Computed values

| crystal | system | functional | remark | result |
|---|---|---|---|---|
| Mo(110) with 3.6 F per nm² on its terrace | etch step *MoO2 + *F → MoO2F(g) (the Mo is an adatom, and takes F from the terrace), 1.12 nm² cell | rev-vdW-DF2//r2SCAN+rVV10 | not checked against measurements; the open-shell product is less sure | reaction energy (to the separated products) 5.18 eV; desorption energy of the gaseous product 4.41 eV; desorption energy of the gaseous product (from its lowest adsorbed form found) 5.06 eV |
| CHC(a) → CH(a) + C(a) on RuSi(110) (CsCl prototype, Ru/Si termination) | - | RPBE//rev-vdW-DF2 | not checked against measurements | reaction energy (each species adsorbed separately) 0.80 eV |
| reaction Ru(C2H5)Cp(CO)2* + H* → RuCp(CO)2* + C2H6* on Ru(0001) | - | optB88-vdW//rev-vdW-DF2 | this method puts whole depositions too far uphill | reaction energy (each species adsorbed separately) -0.89 eV |
| amorphous Al2O3 with 7.2 OH per nm² | reaction [C2H5O]* + Hf(NMe2)4 → NMe2* + [C2H5O]Hf(NMe2)3 (Hf(NMe2)4 = tetrakis(dimethylamido)hafnium) at a full inhibitor layer of ethanol (bound by EtOH + OH* → C2H5O* + H2O; 5.4 per nm²), less one molecule per cell,, 1.11 nm² cell | r2SCAN+rVV10 | not checked against measurements; one patch of a glass that a learned potential made; the separated products may be too high; the slab has a lower form | reaction energy (from the separated reactants to the separated products) -0.03 eV |
| the reaction SiClF2* → SiF2* + Cl* on Co/Si-terminated CoSi2(110) | - | RPBE//rev-vdW-DF2 | not checked against measurements | reaction energy (each species adsorbed separately) 0.16 eV |
| CH₂CCH₂ + O → CH₂CCH + OH reaction with all species adsorbed on Ir(111) | - | rev-vdW-DF2 | not checked against measurements | reaction energy (each species adsorbed separately) 0.09 eV |
| vitreous SiO₂ | reaction Si-O + HBr → Si-Br + H-O of one molecule with one Si-O bond, one representative site, d(Si–O) = 1.6 Å, ∠Si–O–Si = 165°, attacked Si bound to 4 O, leaving O to 2 Si | r2SCAN on r2SCAN+rVV10 geometries | the same calculation in r2SCAN+rVV10 missed its lab check on reaction energies; a learned potential made the glass; the attacked bond doesn't fully break | reaction energy (from the free gas and the empty glass, negative if favourable) 1.54 eV |
| a-Si₃N₄ surface bearing 4.3 NH₂ groups and 4.3 NH groups per nm² | reaction N-H* + MoCl5 → N-MoCl4* + HCl at a full inhibitor layer of butylamine (bound by BuNH2 → C4H11N*; 1.7 per nm²), A = 1.16 nm² per cell | rev-vdW-DF2//r2SCAN+rVV10 | not checked against measurements; its edge-sharing tetrahedra may be unusually reactive; its electronic state is in doubt; one patch of a glass that a learned potential made; the separated products may be too high; the slab has a lower form | reaction energy (from the separated reactants to the separated products) -1.06 eV |
| the reaction cyclo[CCHCH2CHCHCHCHCH]* + O* → cyclo[CCCH2CHCHCHCHCH]* + OH* on Cu(111) | - | RPBE//rev-vdW-DF2 | not checked against measurements | reaction energy (each species adsorbed separately) -0.31 eV |
| dissociation of adsorbed SiCl₂I into adsorbed SiCl₂ and adsorbed I on the Si-terminated (021) surface of C49-TiSi₂ (indexed with a < c < b) | - | rev-vdW-DF2 | not checked against measurements; the surface itself rearranges; a bond is so stretched that an adsorbate may be little more than its pieces | reaction energy (each species adsorbed separately) -0.72 eV |
| SiHF* → SiH* + F* on Ni/Si-terminated NiSi(111) | - | r2SCAN+rVV10//rev-vdW-DF2 | not checked against measurements | reaction energy (each species adsorbed separately) -1.13 eV |
| NO* → N* + O* on Si-terminated tetragonal WSi₂(112) | - | rev-vdW-DF2 | not checked against measurements; the surface itself rearranges | reaction energy (each species adsorbed separately) -2.63 eV |
| Ti(NH₂)I₄(ad) → Ti(HI)(NH)I₃(ad) on TiN(100) (N/Ti-terminated) | - | r2SCAN+rVV10//rev-vdW-DF2 | this method puts whole depositions too far uphill | reaction energy (each species adsorbed separately) 1.11 eV |
| (0001)-oriented AlN (uppermost Al sites ¾ NH₂, ¼ NH₃) with N-bound MoO₂Cl left by HCl elimination between MoO₂Cl₂ and a surface N-H group | reaction MoO2Cl* + H2 → MoHO2* + HCl, A = 1.00 nm² per cell | rev-vdW-DF2//r2SCAN+rVV10 | not checked against measurements; the adsorbed by-product has given its proton to another atom; the polar slab has an unscreened field; the precursor's own reaction is doubtful; the reference surface relaxed to a lower form | reaction energy (from the separated reactants to the adsorbed products) 1.20 eV; desorption energy of the gaseous product 0.55 eV |
| Si(001)-(2×1):Cl surface, apart from the reacting sites | reaction BH3(g) → BH2* + H* (dissociative adsorption) at the two atoms of one dimer (bare Si and bare Si), A = 2.36 nm² per surface cell | HSE06-D3(BJ)//r2SCAN+rVV10 with a ωB97M-V cluster correction | not checked against measurements | reaction energy (from the separated reactants to the product) -2.23 eV |
| splitting of adsorbed O₂ into 2 adsorbed oxygen atoms on the rhodium (111) surface bearing 1.3 acetylacetonate groups per square nanometer | 1.57 nm² cell, acac: acetylacetonate | r2SCAN+rVV10//rev-vdW-DF2 | not checked against measurements; the slab's lower magnetic state isn't used | reaction energy (each species adsorbed separately) -2.82 eV |